First-principles data

According to DFT (LDA), Rb4SSe in P4/mmm has a computed band gap of 1.6 eV. At the DFT-HSE06 level, the (11-20) surface of ZnSiO3 in R3m (9.4 Å film) shows an ionization energy of 8.0 eV. According to BEEF-vdW, ZrCo4P2 in P4_2/mnm, #136 has a net magnetic moment of 0.2 μB/atom. At the DFT-r2SCAN level, the Pb2CdTe3(001) surface in Immm, #71 (6.6 Å thick layer) shows a computed band gap of 0.0 eV.